First-principles data

crystal	system	functional	remark	C_Q (e²qQ/h) of ²H [MHz]	quadrupole asymmetry parameter η
melt-quenched amorphous InGaZnO4 (quench rate 270 K/ps)	H atom (neighbours Ga at 1.58 Å (which has 3 O); nearest O at 2.78 and 2.79 Å) at an O vacancy holding one H (charge +1; as H on metal; the missing O was bonded to 2 In and 1 Ga; nearest metals Ga at 1.9 Å, In at 2.1 Å, In at 2.5 Å, Ga at 3.5 Å and In at 3.5 Å)	HSE06 on r2SCAN geometries	such values missed their lab check, which had only other elements; a learned potential made the glass	0.072	0.08